Simulation summary

Formula  Case  Functional  Remark  Result
the gas-phase ligand exchange In(CH3)3 + Zn(C2H5)2 → In(C2H5)(CH3)2 + Zn(C2H5)(CH3)  -  PW6B95-D3(BJ)//ωB97X-D3(BJ)  not checked against measurements  H(products) − H(reactants) at 298 K -4.7 kJ/mol
gas-phase reaction Pt(MeCp)Me3 + NH3 → PtMe3(NH2) + MeCpH  -  PBE0-D3(BJ)  not checked against measurements  molar enthalpy of reaction, Δ_rH_m, at 298 K 162.2 kJ/mol; entropy change of the reaction at 298 K and 1 bar 44 J/(mol K)
the gas-phase reaction Co(Me-amd)3 + H2O → Co(OH)(Me-amd)2 + HMe-amd  Me-amd: N,N'-dimethylacetamidinato  PBE0-D3(BJ)  not checked against measurements  molar enthalpy of reaction, Δ_rH_m, at 298 K 59.9 kJ/mol; entropy change of the reaction at 298 K and 1 bar 55 J/(mol K)
gas-phase reaction WOCl → WCl + O  -  rev-vdW-DF2//PBE0-D3(BJ)  not checked against measurements  298 K enthalpy of reaction 783.4 kJ/mol
the gas-phase reaction BEt3 → BHEt2 + C2H4  -  CCSD(T)//PBE0-D3(BJ)  not checked against measurements  molar enthalpy of reaction, Δ_rH_m, at 298 K 133.3 kJ/mol
gas-phase reaction AsEt3 + HF → AsEt2F + C2H6  -  r2SCAN-D4//PBE0-D3(BJ)  -  molar enthalpy of reaction, Δ_rH_m, at 298 K -59.6 kJ/mol
the gas-phase reaction Ir(EtCp)(CO)2 + NH3 → Ir(NH2)(CO)2 + EtCpH  -  PBE0-D3(BJ)  not checked against measurements  molar enthalpy of reaction, Δ_rH_m, at 298 K 155.7 kJ/mol; entropy change of the reaction at 298 K and 1 bar 30 J/(mol K)
the gas-phase reaction BMe2(OEt) → BMe2(OH) + C2H4  -  r2SCAN-D4//PBE0-D3(BJ)  not checked against measurements  molar enthalpy of reaction, Δ_rH_m, at 298 K 64.3 kJ/mol
gas-phase abstraction Co(tmeda)Cl2 + CH3 → Co(CH3N(CH3)CH2CHN(CH3)CH3)Cl2 + CH4  tmeda: tetramethylethylenediamine  PBE0-D3(BJ)//ωB97X-D3(BJ)  the same calculation in ωB97M-V missed its lab check on transition metals' reaction enthalpies; spin-contaminated  H(products) − H(reactants) at 298 K -53.9 kJ/mol
the gas-phase oxidative addition Rh(hfac)(CO)2 + SiH4 → RhH(SiH3)(hfac)(CO)2  hfac: hexafluoroacetylacetonate  ωB97M-V//ωB97X-D3(BJ)  this method missed its lab check on transition metals' reaction enthalpies  H(products) − H(reactants) at 298 K -4.6 kJ/mol; molar Gibbs energy change on reaction at 100 °C and a pressure of 1 bar 45.4 kJ/mol; molar Gibbs energy change on reaction at 200 °C and a pressure of 1 bar 59.5 kJ/mol; molar Gibbs energy change on reaction at 300 °C and a pressure of 1 bar 73.4 kJ/mol; molar Gibbs energy change on reaction at 400 °C and a pressure of 1 bar 87.3 kJ/mol
gas-phase reaction AlH(CH3)F → AlF + CH4  -  PBE0-D3(BJ)  not checked against measurements  298 K enthalpy of reaction 54.9 kJ/mol; ΔrS(298 K, 1 bar) 103 J/(mol K)
gas-phase ligand-exchange reaction SiHCl3 + Al(C2H5)3 → SiHCl2CH2CH3 + Al(C2H5)2Cl  -  PW6B95-D3(BJ)//ωB97X-D3(BJ)  not checked against measurements  H(products) − H(reactants) at 298 K -104.3 kJ/mol
vapor-phase abstraction reaction of SiH2I2 with chlorine atoms producing SiHI2 and HCl  -  r2SCAN-D4//ωB97X-D3(BJ)  -  H(products) − H(reactants) at 298 K -83.6 kJ/mol
gas-phase reaction Ir(hfac)(chd) + NH3 → Ir(NH2)(chd) + Hhfac  chd: 1,3-cyclohexadiene, hfac: hexafluoroacetylacetonato  ωB97M-V//PBE0-D3(BJ)  not checked against measurements  molar enthalpy of reaction, Δ_rH_m, at 298 K 124.3 kJ/mol; free energy change ΔG for the reaction at 298 K, 1 bar 110 kJ/mol; free energy change ΔG for the reaction at 500 K, 1 bar 98 kJ/mol; free energy change ΔG for the reaction at 700 K, 1 bar 85 kJ/mol
gas-phase reaction GaCp + H2O → Ga(OH) + CpH  -  CCSD(T)//PBE0-D3(BJ)  not checked against measurements  molar enthalpy of reaction, Δ_rH_m, at 298 K 49.2 kJ/mol
gas-phase protolysis Ni(CH2CHCH2)Cp + HCl → Ni(CH2CHCH2)Cl + CpH  -  CCSD(T)//ωB97X-D3(BJ)  the same calculation in ωB97M-V missed its lab check on transition metals' reaction enthalpies; a large T1 diagnostic  H(products) − H(reactants) at 298 K 66.7 kJ/mol
the gas-phase reaction Pt(acac)2 + H2O → Pt(OH)(acac) + Hacac  acac: acetylacetonato  r2SCAN-D4//PBE0-D3(BJ)  not checked against measurements  molar enthalpy of reaction, Δ_rH_m, at 298 K 199.3 kJ/mol
the gas-phase reaction cyclo[CH2CH2CH2CH2CH2] → cyclo[CH2CH2CH2CH2CH] + H  -  r2SCAN+rVV10//PBE0-D3(BJ)  -  298 K enthalpy of reaction 375.0 kJ/mol
the gas-phase reaction BMe2(O2CH) → BHMe2 + CO2  -  ωB97M-V//PBE0-D3(BJ)  not checked against measurements  molar enthalpy of reaction, Δ_rH_m, at 298 K 80.5 kJ/mol; free energy change ΔG for the reaction at 298 K, 1 bar 29 kJ/mol; free energy change ΔG for the reaction at 500 K, 1 bar -5 kJ/mol; free energy change ΔG for the reaction at 700 K, 1 bar -38 kJ/mol
gas-phase reaction SiH3(NC4H8) → SiH2 + pyrrolidine  NC4H8: pyrrolidino  CCSD(T)//PBE0-D3(BJ)  not checked against measurements  molar enthalpy of reaction, Δ_rH_m, at 298 K 276.3 kJ/mol
the gas-phase reaction TiCl3(NHMe) → TiHCl3 + HN=CH2  -  ωB97M(2)//PBE0-D3(BJ)  not checked against measurements  molar enthalpy of reaction, Δ_rH_m, at 298 K 242.5 kJ/mol
Co(TMEDA)Cl2 + BH3 → CoH(TMEDA)Cl + BH2Cl (ligand exchange, gas phase)  tmeda: tetramethylethylenediamine  r2SCAN-D4//ωB97X-D3(BJ)  not checked against measurements  H(products) − H(reactants) at 298 K 76.7 kJ/mol
the gas-phase reaction SiH3OCH(CH3)2 → SiHOCH(CH3)2 + H2  -  optB88-vdW//PBE0-D3(BJ)  not checked against measurements  298 K enthalpy of reaction 159.6 kJ/mol
gas-phase reaction RhCl(cod) + H2 → RhH(cod) + HCl  cod: 1,5-cyclooctadiene  PBE0-D3(BJ)  not checked against measurements  molar enthalpy of reaction, Δ_rH_m, at 298 K 126.4 kJ/mol; entropy change of the reaction at 298 K and 1 bar 26 J/(mol K)
gas-phase reaction Bi(OiPr)3 → Bi(OH)(OiPr)2 + propene  -  CCSD(T)//PBE0-D3(BJ)  not checked against measurements  molar enthalpy of reaction, Δ_rH_m, at 298 K 61.6 kJ/mol
the gas-phase reaction Si3H8 → Si2H6 + SiH2  -  ωB97M-V//PBE0-D3(BJ)  not checked against measurements  298 K enthalpy of reaction 222.8 kJ/mol
the gas-phase reaction MoO2(acac)2 → MoO(acac)2 + O  acac: acetylacetonate  optB88-vdW//PBE0-D3(BJ)  not checked against measurements; a ground state's spin is unsure  298 K enthalpy of reaction 609.4 kJ/mol
gas-phase reaction GaH2(NEt2) → GaH2(NHEt) + C2H4  -  CCSD(T)//PBE0-D3(BJ)  not checked against measurements  molar enthalpy of reaction, Δ_rH_m, at 298 K 71.4 kJ/mol
gas-phase reaction TeEt2 → TeHEt + C2H4  -  r2SCAN-D4//PBE0-D3(BJ)  not checked against measurements  molar enthalpy of reaction, Δ_rH_m, at 298 K 102.9 kJ/mol
gas-phase reaction Se(OMe)2 + H2O → Se(OH)(OMe) + MeOH  -  ωB97M(2)//PBE0-D3(BJ)  not checked against measurements  molar enthalpy of reaction, Δ_rH_m, at 298 K 15.8 kJ/mol
gas-phase reaction GaH2(OiPr) → GaH2(OH) + propene  -  r2SCAN-D4//PBE0-D3(BJ)  not checked against measurements  molar enthalpy of reaction, Δ_rH_m, at 298 K 63.4 kJ/mol
gas-phase reaction HfCl3(NEtMe) → HfCl3(NHMe) + C2H4  -  r2SCAN-D4//PBE0-D3(BJ)  not checked against measurements  molar enthalpy of reaction, Δ_rH_m, at 298 K 90.8 kJ/mol